| formula | space group | case | theory | remark | result | experimental value |
|---|---|---|---|---|---|---|
| Hf2RuZn | P4/mmm | - | HSE | - | density of states within about 0.4 eV of the Fermi level 0.237 states/eV per atom | - |
| Ba3Hf2SnO9 | P-3m1, no. 164 | - | GGA-PBEsol | - | energy of formation -3.07 eV/atom | - |
| PtAu3 | Pm-3m, no. 221 | on the lattice of PtPd3 | GGA-PBEsol | - | lowest optical phonon at the zone centre (negative if imaginary) 132.2 cm⁻¹; electron-phonon coupling constant λ 0.137; electrons' mean free path at 300 K 40.63 nm | - |
| ZnSnCl6 | R-3, no. 148 | - | PET-MAD-S 1.6+D3(BJ) (machine-learned potential) | - | shear modulus (Hill average) 23.15 GPa; Young's modulus (Hill average) 58.06 GPa; elastic constant C11 65.15 GPa; elastic constant C12 19.45 GPa; elastic constant C13 26.28 GPa; elastic constant C33 83.61 GPa | - |
| NaLiZrF6 | P312, no. 149 | - | HSE | doubtful | mean electron mass 4.73 m_e | - |
| Zr3AlC | Pm-3m | - | PET-MAD-S 1.6 (machine-learned potential) | without LO-TO splitting | top optical phonon 592 cm-1 | - |
| CsCd2BO3BrCl | R3 | - | GGA-PBEsol | - | hole mass (harmonic mean over directions) 2.119 m_e; shear modulus (Hill average) 7.81 GPa; Young's modulus (Hill average) 21.21 GPa; elastic constant C11 56.63 GPa; elastic constant C12 25.36 GPa | - |
| NaBiSSe | R3m, no. 160 | - | HSE | - | calculated band gap 1.95 eV | - |
| Ni2AgGa2 | P-3m1, no. 164 | - | HSE | - | bulk modulus 121 GPa | - |
| monoclinic lanthanum niobate | - | +2.4% biaxial strain in the (001) plane, other dimensions held | GGA-PBEsol | - | lowest optical phonon at the zone centre (negative if imaginary) 87.52 cm⁻¹; mean electronic relative permittivity 4.763; long-wavelength refractive index (mean over directions) 2.183 | unstrained LaNbO4 (C2/c): refractive index = 2.2 (at 589 nm, greatest principal value) |
| Fe5MoGe2 | P-4m2, no. 115 | - | PET-OMat-S (machine-learned potential) | - | elastic Debye temperature 384.9 K | - |
| BaNiO3 (barium nickelate) | P63mc, no. 186 | +2% biaxial strain in the (0001) plane | WC | - | calculated smallest direct gap 1.317 eV | - |
| Ba2CaB2Se4O2 | P-1, no. 2 | - | DD-RSH-CAM | - | calculated smallest direct gap 4.339 eV | - |
| MgAgPdAu | Pmmm, no. 47 | - | PET-OMAD-S (machine-learned potential) | - | volume 16.0 Å³/atom | - |
| BaSrCa2As2O | I4mm, no. 107 | - | HSE | - | density 4.322 g/cm³; mean distance to the nearest neighbour 2.707 Å; lattice constant a 4.663 Å; lattice constant c 16.64 Å; mean distance from the As site to its 9 nearest neighbours 3.276 Å | - |
| In4GaAsSb4 | Imm2, no. 44 | at 6 GPa | PET-OMat-S (machine-learned potential) | - | volume 30.1 Å³/atom | - |
| SrNiCuSi | P-6m2 | - | rev-vdW-DF2 | - | density of states within about 0.2 eV of the Fermi level 0.483 states/eV per atom | - |
| Sc2S2Te | Immm, no. 71 | +3% biaxial strain in the (100) plane | PBEsol on HSE06 bands + SOC | - | electron mobility at 300 K (mean over directions) 42.47 cm²/(V s); electron mobility at 300 K (in the strained plane, on average) 46.16 cm²/(V s); electron mobility at 300 K (normal to the strained plane) 35.10 cm²/(V s); hole mobility at 300 K (mean over directions) 115.7 cm²/(V s); hole mobility at 300 K (in the strained plane, on average) 59.59 cm²/(V s); hole mobility at 300 K (normal to the strained plane) 227.9 cm²/(V s) | - |
| Cu2B2S3Se | C2, no. 5 | -1% biaxial strain in the (001) plane | GGA-PBEsol | - | lowest optical phonon at the zone centre (negative if imaginary) 82.47 cm⁻¹; mean electronic relative permittivity 9.092; long-wavelength refractive index (mean over directions) 3.015 | - |
| Na2LiP | P63/mmc, no. 194 | - | vdW-DF3-opt1 | - | calculated smallest direct gap 0.864 eV | - |
| ZnTiTeO6 | P312 | - | GGA-PBEsol | - | elastic constant C33 169.2 GPa; elastic constant C44 34.68 GPa; Poisson's ratio (Hill average) 0.336; longitudinal speed of sound in a polycrystal 6.054 km/s; transverse speed of sound in a polycrystal 3.010 km/s; elastic Debye temperature 450.6 K | - |
| La2Ni3Sn | P-6m2 | on the lattice of La2Ni3Ge | r²SCAN | - | mean distance to the nearest neighbour 2.593 Å; mean distance from the Sn site to its 3 nearest neighbours 2.377 Å | - |
| Ta2NbVS8 | Pmm2, no. 25 | - | r2SCAN+SOC | - | net moment 0.15 μB/atom | - |
| BaCaAg2Sn2 | Imm2 | - | r2SCAN+SOC | - | energy of formation -0.56 eV/atom | - |
| Ir3Si | I4/mcm, no. 140 | - | MS1 | - | energy of formation -0.33 eV/atom | formation enthalpy = -36.7 kcal/mol (298 K) |
| Mg4HfSiO8 | F-43m | - | PET-OMat-S (machine-learned potential) | without LO-TO splitting | top optical phonon 818 cm-1 | - |
| Ba2TaNO3 | Cmcm, no. 63 | - | HSE | - | calculated band gap 1.99 eV | - |
| C15 Laves phase TaV2 | - | -3% uniaxial strain along [110] | r²SCAN | without LO-TO splitting | top optical phonon 364 cm-1 | - |
| CsGaPH | P3m1, no. 156 | - | GGA-PBEsol | - | energy of formation -0.37 eV/atom | - |
| La4Pt2CuAg5 | Fmm2, no. 42 | - | PET-OMat-S (machine-learned potential) | - | highest zone-centre vibration of the computed cell 179.6 cm⁻¹ | - |
| AgHfNbO5 | C2/c | - | HISS | - | calculated smallest direct gap 4.759 eV; hole mass (harmonic mean over directions) 3.246 m_e | - |
| Y4Si3GeO14 | Pm, no. 6 | - | HSE | doubtful: it includes the strain energy of another functional's geometry | energy of mixing from Y2Si2O7 and Y2Ge2O7 in the P21/m structure 3.435 meV/atom | - |